DFT results

compound  space group  case  method  remark  result  observed
ordered Ta₀.₅Nb₀.₅Mo₆  R3̄  (0001) in-plane biaxial strain of -0.75%  PBEsol  -  density of states within about 0.4 eV of the Fermi level 0.564 states/eV per atom; energy relative to the unstrained cell 2.255 meV/atom; mean in-plane stress, positive in tension -3.152 GPa  -
Sn₂HfTe₆  C2/m  -  r2SCAN+D3(BJ)  -  volume 32.2 Å³/atom  -
Al₂NiRu₄Ta  R3̄m  -  HSE06  doubtful: it includes the strain energy of another functional's geometry  formation energy -0.63 eV/atom  -
Pb₃Si₃N₈  P6̄  -  r2SCAN0  -  computed band gap 2.04 eV  -
PbAgLiK₂O₄  Cm  -  r2SCAN  -  electron effective mass 0.40 m_e  -
SnIn₂S  I4̄2d  (001) plane strained biaxially by +4.5%, remaining dimensions unchanged  WC  -  computed band gap 0.00 eV  -
SnAlLiSc  Pmmm  -  SevenNet-l3i5 (machine-learned potential)  doubtful: it relaxed to a cell whose proportions differ from the given one's by over 8%; without LO-TO splitting  highest zone-center phonon 335 cm-1  -
Cd₆SeTe₅  P3m1  -  PBEsol+D3(BJ)  -  computed smallest direct gap 0.335 eV  -
WV₃Si₂C₆  P3m1  ordering with P3m1 symmetry, 17% of pairs unlike  PBEsol  doubtful: the average over energy may be far from the value at the Fermi level itself, and can even change the other way  density of states within about 0.4 eV of the Fermi level 0.535 states/eV per atom  -
Pt₃Fe  I4/mmm  (001) plane strained biaxially by +1.5%, remaining dimensions unchanged  r2SCAN+rVV10  -  mean in-plane stress, positive in tension 7.541 GPa  -
CaSF  C2/m  -  r2SCAN  -  electron effective mass 0.83 m_e  -
In₃Rh₂Ru  I4/mmm  -  r2SCAN  -  volume 16.5 Å³/atom  -
PtCs₄O₄  C2/m  -  SevenNet-0 (machine-learned potential)  -  volume 26.2 Å³/atom  -
KFr₃Br₄  Cmmm  uniaxial [010] strain of +3%, laterally clamped  r2SCAN  -  energy relative to the unstrained cell 3.240 meV/atom; uniaxial stress, positive in tension 0.730 GPa  -
In₃Cd₂ZnTa  C2/m  with the lattice vectors of VZnCd₂In₃  r2SCAN  -  density of states within about 0.2 eV of the Fermi level 0.229 states/eV per atom  -
Co₃Si₂  P4/mmm  -  PBEsol  -  density of states within about 0.2 eV of the Fermi level 0.759 states/eV per atom; spin polarisation near the Fermi level -37.33 %; largest spin moment on one atom 1.743 μB  -
MnFe2Ni2Ir7  Cmm2  -  HSE06  doubtful  volume 13.6 Å³/atom  -
NiFe₂B  I4̄  -  PBEsol  -  volume 9.1 Å³/atom  -
FeCo5Al4  P4/mmm  at 20 GPa  PBEsol  -  computed band gap 0.00 eV  -
AuSe₂Br₆  P1̄  -  r2SCAN+D3(BJ)  -  formation energy -0.31 eV/atom  -
Cd₃Ir₄Si  I4/mmm  -  HSE06  -  formation energy -0.01 eV/atom  -
krypton  Fm3̄m  (111) in-plane biaxial strain of +2%  rVV10  -  electron effective mass 0.43 m_e  unstrained Kr (solid, Fm-3m): electron mass 0.5 m_e (from Wannier series of methyl iodide impurity, impurity absorption spectra)
iron tribromide  R3̄  pressure: 2 GPa  HISS  -  magnetic moment 0.00 μB/atom  -
Al₅GaAs₄Sb₂  P3m1  +5.4% shear deformation between [0001] and [11̄00]  PBEsol  -  energy relative to the unstrained cell 6.120 meV/atom; shear stress 1.451 GPa  -